Relaxed structures from a DFT study of a P vacancy near the interface of pseudomorphic In0.5Ga0.5As on InP(001)

They can include metastable forms and reference structures, such as a clean host or a free molecule. Learned potentials proposed many of the starting structures, and made any amorphous part.

A periodic cell (As56Ga24In72P39, charge +3), relaxed in r2SCAN:
191
Lattice="11.8138 0 0 0 11.8138 0 0 0 35.5036" pbc="T T T"
As 4.384 1.57 0.754
As 10.289 1.569 0.757
As 1.547 4.331 0.754
As 7.452 4.33 0.754
As 4.383 7.477 0.756
As 10.293 7.478 0.753
As 1.546 10.237 0.754
As 7.453 10.239 0.754
Ga 2.961 2.948 2.239
Ga 8.867 2.948 2.239
In 0.007 5.9 2.191
In 5.914 5.898 2.191
Ga 2.961 8.855 2.239
Ga 8.869 8.855 2.237
In 0.007 11.805 2.191
In 5.914 11.806 2.192
As 1.601 1.452 3.678
As 7.509 1.453 3.678
As 4.305 4.453 3.68
As 10.212 4.453 3.679
As 1.602 7.36 3.678
As 7.508 7.36 3.678
As 4.304 10.36 3.68
As 10.212 10.36 3.68
In 5.905 2.949 5.133
In 11.811 2.949 5.134
In 5.904 8.855 5.135
In 11.812 8.856 5.133
Ga 2.95 5.905 5.175
Ga 8.857 5.904 5.174
Ga 2.95 11.811 5.175
Ga 8.857 11.811 5.175
As 4.308 1.487 6.615
As 10.213 1.488 6.618
As 1.576 4.428 6.615
As 7.484 4.426 6.616
As 4.305 7.395 6.62
As 10.214 7.394 6.615
As 1.576 10.333 6.617
As 7.483 10.334 6.615
In 5.893 0 8.099
In 11.8 -0.001 8.098
Ga 2.94 2.955 8.092
Ga 8.845 2.955 8.098
In 5.892 5.905 8.098
In 11.799 5.907 8.098
Ga 2.936 8.862 8.101
Ga 8.846 8.861 8.092
As 1.575 1.487 9.552
As 7.479 1.486 9.558
As 4.29 4.433 9.555
As 10.195 4.438 9.557
As 1.567 7.392 9.562
As 7.481 7.392 9.552
As 4.288 10.345 9.558
As 10.194 10.342 9.554
Ga 2.928 0.01 11.034
Ga 8.834 0.002 11.033
In 5.879 2.955 11.043
In 11.793 2.958 11.034
Ga 2.928 5.908 11.031
Ga 8.833 5.913 11.033
In 5.884 8.864 11.034
In 11.779 8.864 11.046
As 4.284 1.478 12.505
As 10.198 1.476 12.487
As 1.559 4.446 12.497
As 7.462 4.453 12.494
As 4.29 7.381 12.485
As 10.177 7.388 12.506
As 1.556 10.36 12.491
As 7.461 10.356 12.496
Ga 8.827 2.957 13.935
Ga 2.924 8.869 13.937
In 11.78 0.009 13.994
Ga 2.918 2.963 13.964
In 5.869 5.914 13.995
In 11.782 5.92 13.987
Ga 8.802 8.867 13.968
In 5.869 11.812 14.002
As 1.575 1.493 15.444
As 7.471 1.515 15.418
As 4.267 4.427 15.445
As 10.176 4.418 15.413
As 1.572 7.422 15.415
As 4.266 10.307 15.434
As 10.178 10.317 15.426
As 7.411 7.441 15.463
Ga 8.79 5.908 16.831
Ga 8.816 0.004 16.854
In 5.872 2.958 16.924
In 11.773 2.955 16.908
Ga 2.949 5.971 16.882
In 0.012 8.908 16.916
Ga 2.922 11.784 16.903
In 5.781 8.856 17.026
As 4.343 1.378 18.343
As 10.223 1.401 18.324
As 1.568 4.514 18.335
As 7.396 4.551 18.339
As 10.203 7.352 18.278
As 7.41 10.434 18.339
As 1.541 10.392 18.412
As 4.166 7.365 18.511
In 11.536 5.673 19.692
In 11.776 0.019 19.908
In 2.931 2.913 19.936
In 8.778 2.932 19.894
In 5.873 5.973 19.929
In 8.834 8.898 19.925
In 5.841 11.768 19.954
In 2.566 8.734 20.288
P 7.361 1.44 21.392
P 1.472 1.451 21.399
P 4.472 4.385 21.365
P 10.304 4.364 21.421
P 7.381 7.406 21.394
P 4.375 10.257 21.393
P 10.39 10.294 21.377
In 0.306 8.79 22.583
In 0.026 2.911 22.879
In 5.965 2.936 22.91
In 8.891 5.953 22.874
In 5.926 8.888 22.875
In 3.003 11.808 22.889
In 8.902 11.785 22.854
In 3.2 5.7 23.084
P 10.515 7.428 24.178
P 10.349 1.461 24.337
P 7.434 4.448 24.338
P 1.507 10.303 24.295
P 7.422 10.334 24.335
P 4.466 1.478 24.354
P 1.473 4.412 24.355
P 4.479 7.41 24.379
In 8.98 8.851 25.727
In 8.893 2.953 25.827
In 0.013 5.949 25.805
In 2.954 8.877 25.841
In 0.024 11.777 25.787
In 5.95 11.807 25.828
In 2.991 2.93 25.853
In 5.973 5.899 25.856
P 7.479 7.402 27.245
P 1.493 1.445 27.274
P 7.418 1.475 27.292
P 4.465 4.431 27.295
P 10.379 4.441 27.27
P 1.503 7.376 27.298
P 4.467 10.332 27.287
P 10.376 10.321 27.277
In 5.967 8.852 28.741
In 0.032 2.948 28.752
In 5.939 2.945 28.775
In 2.985 5.903 28.779
In 8.9 5.904 28.765
In 0.029 8.854 28.775
In 2.985 11.804 28.771
In 8.896 11.8 28.76
P 4.45 1.48 30.241
P 10.363 1.481 30.228
P 1.51 4.411 30.236
P 7.422 4.422 30.234
P 4.473 7.393 30.224
P 10.36 7.386 30.245
P 1.511 10.324 30.242
P 7.423 10.322 30.235
In 2.978 2.946 31.741
In 8.889 2.945 31.732
In 0.027 5.895 31.697
In 5.936 5.901 31.694
In 2.99 8.852 31.73
In 8.886 8.853 31.742
In 0.025 11.81 31.695
In 5.934 11.803 31.692
P 1.491 1.448 33.197
P 7.4 1.448 33.19
P 10.365 4.447 33.196
P 4.46 4.451 33.193
P 1.499 7.354 33.188
P 7.399 7.354 33.197
P 4.46 10.356 33.195
P 10.366 10.359 33.195
In 0.017 2.944 34.649
In 5.926 2.944 34.644
In 0.022 8.851 34.641
In 5.925 8.851 34.648
In 2.973 5.899 34.7
In 8.879 5.899 34.701
In 2.972 11.805 34.7
In 8.878 11.808 34.699

A periodic cell (As56Ga24In72P39, charge +2, net moment 1 μB), relaxed in r2SCAN:
191
Lattice="11.8138 0 0 0 11.8138 0 0 0 35.5036" pbc="T T T"
As 4.381 1.573 0.758
As 10.287 1.572 0.76
As 1.542 4.336 0.758
As 7.448 4.335 0.758
As 4.38 7.479 0.76
As 10.29 7.48 0.756
As 1.542 10.241 0.757
As 7.449 10.243 0.758
Ga 2.958 2.953 2.238
Ga 8.864 2.953 2.238
In 0.004 5.905 2.195
In 5.911 5.904 2.196
Ga 2.958 8.859 2.238
Ga 8.866 8.86 2.237
In 0.004 11.81 2.195
In 5.911 11.811 2.196
As 1.601 1.458 3.682
As 7.508 1.458 3.682
As 4.304 4.453 3.684
As 10.211 4.453 3.682
As 1.601 7.365 3.682
As 7.508 7.365 3.681
As 4.303 10.36 3.683
As 10.211 10.36 3.683
In 5.903 2.952 5.135
In 11.809 2.952 5.136
In 5.902 8.858 5.137
In 11.81 8.859 5.135
Ga 2.949 0 5.171
Ga 8.856 0.001 5.171
Ga 2.949 5.908 5.172
Ga 8.856 5.907 5.17
As 4.309 1.485 6.618
As 10.215 1.486 6.62
As 1.578 4.431 6.618
As 7.485 4.429 6.618
As 4.306 7.393 6.622
As 10.216 7.392 6.617
As 1.578 10.336 6.619
As 7.484 10.337 6.618
In 5.894 0.002 8.098
In 11.8 0 8.098
Ga 2.941 2.956 8.087
Ga 8.846 2.956 8.092
In 5.894 5.907 8.098
In 11.8 5.908 8.098
Ga 2.937 8.864 8.095
Ga 8.848 8.863 8.087
As 1.578 1.488 9.554
As 7.482 1.487 9.56
As 4.293 4.43 9.557
As 10.199 4.435 9.559
As 1.571 7.394 9.563
As 7.485 7.394 9.553
As 4.292 10.342 9.56
As 10.197 10.339 9.556
Ga 2.931 0.009 11.027
Ga 8.837 0.001 11.026
In 5.882 2.954 11.041
In 11.795 2.957 11.032
Ga 2.931 5.908 11.023
Ga 8.836 5.913 11.025
In 5.888 8.864 11.032
In 11.782 8.864 11.044
As 4.288 1.473 12.506
As 10.202 1.471 12.488
As 1.563 4.445 12.497
As 7.467 4.452 12.494
As 4.293 7.377 12.486
As 10.181 7.383 12.508
As 1.561 10.359 12.492
As 7.465 10.355 12.497
Ga 8.831 2.955 13.928
Ga 2.929 8.867 13.928
In 11.782 0.006 13.991
Ga 2.921 2.961 13.955
In 5.872 5.911 13.99
In 11.786 5.917 13.983
Ga 8.806 8.865 13.961
In 5.873 11.811 13.998
As 1.579 1.492 15.445
As 7.476 1.513 15.418
As 4.271 4.421 15.445
As 10.18 4.413 15.413
As 1.577 7.421 15.414
As 4.27 10.303 15.434
As 10.181 10.312 15.427
As 7.416 7.438 15.463
Ga 8.819 0.002 16.848
Ga 8.794 5.905 16.823
In 5.876 2.955 16.92
In 11.775 2.951 16.905
Ga 2.952 5.967 16.873
In 0.016 8.903 16.912
Ga 2.926 11.782 16.894
In 5.786 8.854 17.02
As 4.345 1.374 18.342
As 10.226 1.396 18.326
As 1.573 4.511 18.334
As 7.402 4.548 18.338
As 10.207 7.346 18.279
As 7.415 10.432 18.34
As 1.544 10.389 18.413
As 4.174 7.354 18.507
In 11.545 5.672 19.691
In 11.778 0.012 19.904
In 2.932 2.908 19.929
In 8.782 2.93 19.889
In 5.877 5.965 19.925
In 8.837 8.893 19.919
In 5.844 11.766 19.948
In 2.582 8.73 20.269
P 1.471 1.449 21.398
P 7.361 1.439 21.392
P 4.468 4.383 21.364
P 10.306 4.363 21.42
P 7.381 7.403 21.393
P 4.376 10.255 21.395
P 10.395 10.285 21.378
In 0.315 8.775 22.573
In 8.903 11.781 22.849
In 0.024 2.91 22.876
In 5.961 2.935 22.908
In 8.891 5.951 22.87
In 5.925 8.883 22.872
In 2.999 11.805 22.885
In 3.187 5.71 23.069
P 10.512 7.428 24.177
P 10.347 1.46 24.336
P 7.43 4.448 24.337
P 1.502 10.299 24.292
P 7.419 10.334 24.333
P 4.461 1.476 24.353
P 1.471 4.414 24.352
P 4.474 7.407 24.377
In 8.976 8.851 25.727
In 8.888 2.951 25.826
In 0.008 5.948 25.803
In 2.95 8.876 25.839
In 0.02 11.775 25.784
In 5.945 11.806 25.827
In 2.988 2.931 25.85
In 5.967 5.897 25.853
P 7.472 7.402 27.244
P 1.488 1.447 27.272
P 7.411 1.475 27.292
P 4.459 4.432 27.295
P 10.372 4.441 27.271
P 1.498 7.377 27.297
P 4.462 10.333 27.287
P 10.371 10.323 27.277
In 5.961 8.854 28.743
In 0.026 2.949 28.753
In 5.933 2.947 28.777
In 2.978 5.905 28.781
In 8.893 5.906 28.766
In 0.023 8.856 28.776
In 2.98 11.806 28.772
In 8.89 11.803 28.763
P 4.444 1.482 30.242
P 10.357 1.483 30.229
P 1.504 4.413 30.237
P 7.416 4.425 30.235
P 4.466 7.395 30.225
P 10.354 7.389 30.246
P 1.505 10.327 30.243
P 7.417 10.325 30.237
In 0.019 0 31.698
In 2.971 2.949 31.744
In 8.882 2.949 31.735
In 0.021 5.899 31.7
In 5.929 5.905 31.698
In 2.984 8.856 31.733
In 8.88 8.857 31.745
In 5.928 11.806 31.697
P 1.486 1.451 33.2
P 7.394 1.452 33.192
P 4.454 4.454 33.195
P 10.359 4.45 33.197
P 1.493 7.358 33.19
P 7.393 7.358 33.2
P 4.455 10.359 33.198
P 10.36 10.362 33.197
In 5.92 2.949 34.648
In 0.017 8.856 34.646
In 0.012 2.949 34.653
In 2.967 5.904 34.704
In 8.874 5.903 34.705
In 5.92 8.856 34.653
In 2.967 11.81 34.705
In 8.873 11.812 34.704

A periodic cell (As56Ga24In72P39, charge +2, net moment 1 μB), relaxed in r2SCAN:
191
Lattice="11.8138 0 0 0 11.8138 0 0 0 35.5036" pbc="T T T"
As 4.367 1.562 0.76
As 10.273 1.56 0.76
As 1.527 4.325 0.761
As 7.434 4.324 0.759
As 4.366 7.467 0.759
As 10.274 7.468 0.76
As 1.526 10.229 0.757
As 7.434 10.232 0.761
Ga 2.95 2.948 2.24
Ga 8.856 2.948 2.239
In 5.904 5.9 2.197
In 11.811 5.901 2.198
Ga 2.949 8.854 2.238
Ga 8.857 8.855 2.24
In 5.904 11.808 2.198
In 11.811 11.806 2.196
As 1.595 1.456 3.684
As 7.502 1.455 3.684
As 4.297 4.451 3.685
As 10.205 4.451 3.684
As 1.595 7.362 3.684
As 7.502 7.362 3.684
As 4.297 10.357 3.683
As 10.205 10.358 3.684
In 5.904 2.957 5.137
In 11.81 2.958 5.139
In 5.903 8.865 5.138
In 11.81 8.864 5.137
Ga 2.95 0.004 5.173
Ga 8.856 0.004 5.173
Ga 2.949 5.911 5.174
Ga 8.857 5.91 5.173
As 4.311 1.491 6.621
As 10.216 1.492 6.621
As 1.579 4.438 6.624
As 7.487 4.435 6.62
As 4.309 7.399 6.621
As 10.218 7.398 6.621
As 1.58 10.342 6.62
As 7.486 10.343 6.622
In 5.903 0.016 8.103
In 11.81 0.014 8.098
Ga 2.949 2.968 8.091
Ga 8.854 2.968 8.093
In 5.903 5.921 8.097
In 11.81 5.925 8.106
Ga 2.948 8.876 8.093
Ga 8.855 8.874 8.091
As 1.587 1.5 9.556
As 7.494 1.503 9.564
As 4.304 4.446 9.558
As 10.207 4.447 9.561
As 1.587 7.414 9.567
As 7.494 7.406 9.556
As 4.3 10.355 9.561
As 10.209 10.355 9.557
Ga 2.945 0.026 11.029
Ga 8.858 0.025 11.028
In 5.902 2.981 11.044
In 11.808 2.976 11.035
Ga 2.951 5.931 11.026
Ga 8.85 5.931 11.028
In 5.902 8.882 11.034
In 11.807 8.895 11.046
As 4.306 1.496 12.499
As 10.22 1.494 12.499
As 1.581 4.472 12.489
As 7.485 4.476 12.507
As 4.316 7.398 12.499
As 10.215 7.4 12.494
As 1.573 10.396 12.509
As 7.487 10.375 12.491
Ga 2.946 2.994 13.94
Ga 8.861 2.989 13.943
Ga 2.943 8.891 13.928
Ga 8.857 8.895 13.936
In 5.907 0.033 13.985
In -0.001 0.059 14.023
In 5.902 5.942 14.015
In 11.806 5.934 13.989
As 7.503 1.543 15.421
As 4.284 4.439 15.445
As 10.215 4.436 15.44
As 1.594 7.444 15.42
As 7.53 7.437 15.446
As 4.292 10.343 15.414
As 10.207 10.34 15.426
As 1.576 1.606 15.466
Ga 8.859 0.042 16.85
Ga 2.954 0.069 16.82
In 5.903 2.988 16.922
Ga 2.892 5.917 16.874
Ga 8.893 5.934 16.9
In 11.771 8.845 16.916
In 5.913 8.901 16.899
In 0.002 3.077 17.025
As 4.348 1.422 18.339
As 10.277 1.409 18.345
As 7.449 4.552 18.347
As 4.389 7.257 18.331
As 1.479 10.508 18.279
As 7.432 10.481 18.326
As 10.328 7.276 18.42
As 1.476 4.722 18.508
In 3.204 9.144 19.617
In 5.929 0.072 19.939
In 2.894 2.984 19.873
In 8.904 3.014 19.902
In 8.852 8.89 19.852
In 11.782 0.02 19.973
In 5.947 5.929 19.982
In 0.141 6.278 20.324
P 1.471 1.498 21.394
P 7.43 1.514 21.395
P 4.452 4.38 21.365
P 10.403 4.472 21.387
P 7.426 7.407 21.398
P 4.471 10.345 21.413
P 10.368 10.258 21.379
In 0.07 8.541 22.592
In 5.915 2.899 22.909
In 11.779 2.933 22.87
In 8.863 5.856 22.882
In 5.941 8.831 22.873
In 2.902 11.78 22.867
In 8.884 11.766 22.85
In 3.118 5.675 23.056
P 1.424 10.162 24.179
P 4.406 1.424 24.336
P 10.333 1.435 24.333
P 10.361 7.349 24.301
P 4.431 7.381 24.342
P 7.387 10.324 24.336
P 1.439 4.381 24.38
P 7.374 4.398 24.352
In -0.001 11.694 25.728
In 8.859 2.911 25.826
In 5.915 5.869 25.844
In 11.788 5.904 25.843
In 2.906 8.847 25.803
In 8.884 8.836 25.789
In 5.9 11.782 25.826
In 2.954 2.888 25.853
P 1.448 1.381 27.245
P 7.375 1.443 27.292
P 4.421 4.398 27.294
P 10.332 4.394 27.289
P 1.474 7.357 27.297
P 7.396 7.364 27.273
P 4.412 10.299 27.271
P 10.343 10.3 27.278
In 11.811 2.894 28.744
In 5.905 2.923 28.776
In 2.946 5.877 28.781
In 8.856 5.876 28.772
In 5.901 8.829 28.755
In 11.809 8.832 28.776
In 2.946 11.776 28.767
In 8.862 11.78 28.764
P 4.413 1.454 30.236
P 10.327 1.453 30.238
P 1.471 4.375 30.226
P 7.383 4.397 30.243
P 4.423 7.366 30.239
P 10.324 7.364 30.242
P 1.476 10.301 30.247
P 7.382 10.299 30.231
In 2.948 2.927 31.741
In 8.859 2.929 31.74
In 5.903 5.885 31.704
In 11.81 5.872 31.692
In 2.953 8.835 31.744
In 8.853 8.837 31.741
In 5.904 11.788 31.695
In 11.81 11.79 31.705
P 1.464 1.433 33.201
P 7.371 1.432 33.194
P 4.429 4.432 33.196
P 10.338 4.432 33.199
P 1.464 7.332 33.192
P 7.371 7.341 33.201
P 4.433 10.341 33.198
P 10.335 10.339 33.198
In 5.904 2.936 34.65
In 11.811 8.84 34.647
In 11.811 2.937 34.655
In 2.95 5.89 34.705
In 8.858 5.891 34.706
In 5.904 8.845 34.654
In 2.952 11.798 34.706
In 8.856 11.798 34.705

A periodic cell (As56Ga24In72P39, charge +3), relaxed in HSE06:
191
Lattice="11.8138 0 0 0 11.8138 0 0 0 35.5036" pbc="T T T"
As 4.376 1.565 0.759
As 10.283 1.566 0.759
As 1.53 4.341 0.759
As 7.438 4.342 0.759
As 4.376 7.473 0.759
As 10.283 7.472 0.76
As 1.531 10.249 0.759
As 7.437 10.248 0.759
In 0 0.001 2.199
In 5.907 0 2.199
Ga 2.953 2.954 2.232
Ga 8.861 2.954 2.232
In 0 5.907 2.199
In 5.907 5.908 2.199
Ga 2.953 8.861 2.232
Ga 8.86 8.861 2.232
As 1.597 1.462 3.675
As 7.504 1.461 3.675
As 4.308 4.449 3.675
As 10.215 4.448 3.675
As 1.597 7.368 3.675
As 7.504 7.368 3.675
As 4.309 10.355 3.675
As 10.215 10.355 3.675
Ga 2.953 0.003 5.146
Ga 8.86 0.002 5.147
In 0 2.955 5.119
In 5.907 2.955 5.118
Ga 2.953 5.91 5.146
Ga 8.86 5.909 5.146
In 0 8.862 5.118
In 5.907 8.862 5.119
As 4.321 1.482 6.601
As 10.228 1.482 6.601
As 1.584 4.431 6.601
As 7.49 4.431 6.601
As 4.321 7.389 6.601
As 10.228 7.389 6.6
As 1.583 10.338 6.6
As 7.491 10.337 6.601
Ga 2.953 2.958 8.047
Ga 8.859 2.957 8.047
Ga 2.954 8.867 8.046
Ga 8.861 8.864 8.047
In -0.001 0.002 8.06
In 5.906 0.004 8.059
In 5.905 5.91 8.06
In 11.81 5.909 8.059
As 1.591 1.486 9.527
As 7.498 1.485 9.527
As 4.315 4.429 9.53
As 10.219 4.429 9.529
As 1.589 7.395 9.523
As 7.498 7.391 9.527
As 4.314 10.338 9.529
As 10.22 10.337 9.53
Ga 2.954 0.01 10.968
Ga 8.859 0.006 10.969
In 5.908 2.957 10.982
In 11.81 2.954 10.979
Ga 2.949 5.916 10.96
Ga 8.855 5.909 10.969
In 0 8.865 10.98
In 5.91 8.867 10.978
As 1.582 4.45 12.447
As 4.319 7.38 12.447
As 4.324 1.471 12.461
As 10.224 1.472 12.459
As 7.493 4.442 12.462
As 10.224 7.378 12.454
As 1.583 10.36 12.454
As 7.49 10.357 12.458
In 5.912 0.01 13.934
In 11.804 0.001 13.925
Ga 2.955 2.973 13.862
Ga 8.856 2.952 13.886
In 5.891 5.904 13.914
In 11.797 5.898 13.915
Ga 2.966 8.882 13.859
Ga 8.862 8.872 13.87
As 1.594 7.419 15.348
As 1.595 1.523 15.365
As 7.505 1.507 15.404
As 4.309 4.404 15.394
As 10.213 4.405 15.399
As 7.493 7.411 15.363
As 4.311 10.318 15.395
As 10.209 10.317 15.394
Ga 2.966 0.048 16.772
Ga 8.86 0.004 16.82
Ga 2.937 5.934 16.75
Ga 8.818 5.899 16.779
In 0.015 8.853 16.823
In 11.81 2.936 16.862
In 5.907 2.957 16.878
In 5.934 8.87 16.851
As 4.371 1.387 18.328
As 10.275 1.383 18.335
As 1.6 4.511 18.315
As 7.442 4.525 18.33
As 4.393 7.24 18.307
As 10.222 7.347 18.273
As 7.446 10.434 18.334
As 1.487 10.495 18.268
In 3.301 9.206 19.526
In 11.472 5.558 19.593
In 0.004 0.036 19.947
In 5.929 0.026 19.925
In 2.953 2.914 19.902
In 8.824 2.922 19.877
In 5.943 5.91 19.948
In 8.822 8.858 19.899
P 1.472 1.497 21.408
P 7.378 1.489 21.409
P 4.473 4.373 21.377
P 10.307 4.372 21.443
P 7.379 7.404 21.407
P 4.457 10.336 21.433
P 10.33 10.329 21.374
In 2.951 0.032 22.871
In 8.84 0.016 22.892
In 0.003 2.914 22.912
In 5.939 2.918 22.936
In 8.822 5.906 22.875
In 5.939 8.854 22.908
In 3.286 5.565 23.22
In 11.496 9.17 23.246
P 4.426 1.462 24.372
P 10.333 1.463 24.371
P 1.441 4.402 24.406
P 7.391 4.432 24.374
P 10.307 7.326 24.402
P 4.453 7.412 24.401
P 7.39 10.339 24.368
P 1.527 10.362 24.397
In 11.807 0.026 25.904
In 2.964 2.911 25.909
In 8.862 2.947 25.872
In 0.013 5.913 25.93
In 5.942 5.893 25.908
In 2.944 8.843 25.928
In 8.826 8.864 25.904
In 5.91 11.808 25.871
P 7.383 1.472 27.317
P 4.431 4.426 27.323
P 10.336 4.42 27.327
P 4.437 10.336 27.326
P 10.339 10.332 27.321
P 1.476 1.468 27.353
P 1.477 7.379 27.362
P 7.384 7.379 27.353
In 8.857 0 28.82
In 5.913 2.945 28.819
In 11.808 2.956 28.838
In 2.965 5.892 28.843
In 8.87 5.895 28.84
In 5.901 8.863 28.838
In 11.804 8.867 28.841
In 2.962 11.8 28.84
P 4.429 1.483 30.27
P 10.328 1.478 30.271
P 1.483 4.418 30.278
P 7.387 4.415 30.271
P 4.426 7.387 30.278
P 10.331 7.388 30.279
P 1.482 10.327 30.279
P 7.392 10.33 30.271
In 5.91 -0.001 31.743
In 11.813 0 31.746
In 0.003 5.905 31.748
In 5.911 5.902 31.745
In 2.957 2.947 31.784
In 8.859 2.949 31.782
In 2.953 8.856 31.787
In 8.858 8.86 31.784
P 1.472 1.453 33.215
P 7.378 1.453 33.216
P 4.436 4.449 33.214
P 10.342 4.449 33.212
P 1.472 7.36 33.219
P 7.378 7.36 33.215
P 4.437 10.358 33.212
P 10.342 10.357 33.215
In 8.861 -0.001 34.724
In 0 2.953 34.672
In 5.907 2.952 34.674
In 2.955 5.904 34.724
In 8.862 5.905 34.722
In -0.001 8.86 34.674
In 5.907 8.86 34.672
In 2.955 11.812 34.722

A periodic cell (As56Ga24In72P39, charge +2, net moment 1 μB), relaxed in HSE06:
191
Lattice="11.8138 0 0 0 11.8138 0 0 0 35.5036" pbc="T T T"
As 4.375 1.564 0.753
As 10.282 1.564 0.753
As 1.529 4.341 0.753
As 7.436 4.341 0.753
As 4.375 7.471 0.753
As 10.282 7.471 0.753
As 1.53 10.247 0.753
As 7.437 10.248 0.753
In 0 0 2.194
In 5.907 0.001 2.195
Ga 2.953 2.954 2.227
Ga 8.86 2.954 2.227
In 0 5.907 2.195
In 5.907 5.908 2.195
Ga 2.953 8.861 2.227
Ga 8.86 8.861 2.227
As 1.596 1.462 3.675
As 7.504 1.462 3.675
As 4.308 4.449 3.675
As 10.215 4.449 3.675
As 1.597 7.369 3.675
As 7.503 7.369 3.675
As 4.308 10.356 3.675
As 10.215 10.356 3.675
Ga 2.953 0.004 5.15
In 0 2.957 5.123
In 5.907 2.957 5.122
Ga 8.86 5.91 5.15
In 0 8.864 5.122
In 5.907 8.864 5.123
Ga 8.86 0.004 5.15
Ga 2.953 5.911 5.15
As 4.321 1.484 6.607
As 10.227 1.484 6.607
As 1.583 4.434 6.607
As 7.49 4.433 6.606
As 4.32 7.391 6.607
As 10.228 7.391 6.606
As 1.583 10.34 6.606
As 7.49 10.34 6.607
In -0.001 0.005 8.072
In 5.906 0.007 8.073
Ga 2.953 2.961 8.058
Ga 8.859 2.96 8.059
In 5.905 5.912 8.072
In 11.812 5.913 8.073
Ga 2.953 8.869 8.058
Ga 8.86 8.867 8.058
As 1.59 1.49 9.538
As 7.497 1.49 9.541
As 4.314 4.432 9.54
As 10.219 4.433 9.541
As 1.589 7.399 9.539
As 7.497 7.396 9.537
As 4.312 10.341 9.541
As 10.22 10.34 9.54
Ga 2.952 0.013 10.987
Ga 8.859 0.009 10.988
In 5.906 2.962 11.004
In 11.811 2.96 10.999
Ga 2.951 5.918 10.983
Ga 8.856 5.915 10.987
In 5.908 8.87 10.998
In 11.812 8.871 11.003
As 4.32 1.475 12.477
As 10.226 1.475 12.474
As 1.582 4.454 12.467
As 7.49 4.451 12.477
As 4.321 7.382 12.469
As 10.223 7.382 12.472
As 1.581 10.367 12.474
As 7.489 10.36 12.473
Ga 2.952 2.974 13.894
Ga 8.856 2.959 13.904
In 11.802 5.907 13.944
Ga 2.959 8.88 13.887
Ga 8.858 8.874 13.898
In 5.909 0.012 13.955
In 11.809 0.015 13.957
In 5.899 5.914 13.95
As 1.592 1.535 15.405
As 7.503 1.514 15.412
As 4.306 4.412 15.414
As 10.214 4.41 15.414
As 1.594 7.423 15.381
As 7.5 7.418 15.403
As 4.308 10.32 15.408
As 10.21 10.322 15.408
Ga 2.966 0.041 16.806
Ga 8.857 0.01 16.836
Ga 2.935 5.93 16.797
Ga 8.839 5.901 16.824
In 5.906 2.962 16.898
In 11.803 2.962 16.908
In 0.004 8.859 16.86
In 5.919 8.878 16.886
As 4.369 1.392 18.341
As 10.271 1.387 18.346
As 7.44 4.529 18.345
As 4.383 7.253 18.334
As 10.247 7.337 18.316
As 7.443 10.442 18.343
As 1.49 10.486 18.295
As 1.577 4.538 18.353
In 3.196 9.118 19.645
In 11.621 5.738 19.792
In 5.925 0.029 19.938
In 2.95 2.929 19.91
In 8.836 2.939 19.891
In 8.837 8.874 19.905
In 11.802 0.024 19.961
In 5.934 5.911 19.965
P 1.472 1.493 21.409
P 7.385 1.492 21.419
P 4.444 4.399 21.388
P 10.317 4.382 21.445
P 7.39 7.404 21.409
P 4.457 10.336 21.434
P 10.357 10.298 21.389
In 2.943 0.011 22.881
In -0.001 2.919 22.913
In 5.916 2.934 22.927
In 8.838 5.902 22.889
In 5.933 8.848 22.906
In 8.866 11.799 22.882
In 11.751 8.885 22.963
In 3.109 5.725 23.065
P 1.499 10.315 24.345
P 4.424 1.459 24.363
P 10.331 1.455 24.363
P 1.445 4.408 24.39
P 7.385 4.426 24.368
P 10.334 7.342 24.366
P 4.435 7.4 24.375
P 7.39 10.336 24.359
In 11.807 11.794 25.846
In 2.963 2.921 25.877
In 8.86 2.94 25.855
In 5.921 5.889 25.872
In 11.81 5.906 25.89
In 2.943 8.854 25.881
In 8.858 8.86 25.854
In 5.91 11.805 25.854
P 1.47 1.451 27.31
P 7.382 1.467 27.31
P 4.428 4.422 27.313
P 10.334 4.415 27.316
P 1.476 7.375 27.328
P 7.388 7.378 27.312
P 4.435 10.331 27.312
P 10.341 10.324 27.309
In 5.91 2.943 28.801
In 11.813 2.939 28.802
In 2.957 5.895 28.813
In 8.861 5.896 28.807
In 5.908 8.854 28.803
In 11.81 8.855 28.811
In 2.956 11.802 28.807
In 8.86 11.806 28.799
P 4.425 1.478 30.256
P 10.331 1.474 30.257
P 1.48 4.41 30.257
P 7.387 4.415 30.258
P 4.428 7.384 30.259
P 10.33 7.383 30.26
P 1.482 10.323 30.261
P 7.39 10.323 30.256
In 0 5.899 31.723
In 5.908 5.901 31.726
In 0 11.808 31.726
In 5.908 11.808 31.722
In 2.954 2.946 31.763
In 8.861 2.947 31.761
In 2.955 8.854 31.763
In 8.859 8.855 31.763
P 1.471 1.451 33.205
P 7.378 1.451 33.203
P 4.435 4.447 33.203
P 10.342 4.446 33.203
P 1.471 7.356 33.202
P 7.378 7.358 33.205
P 4.436 10.355 33.203
P 10.342 10.354 33.204
In 0 2.951 34.661
In 5.907 2.95 34.66
In 2.954 5.904 34.71
In 8.861 5.904 34.71
In 0.001 8.856 34.66
In 5.907 8.858 34.661
In 2.954 11.811 34.71
In 8.861 11.811 34.709
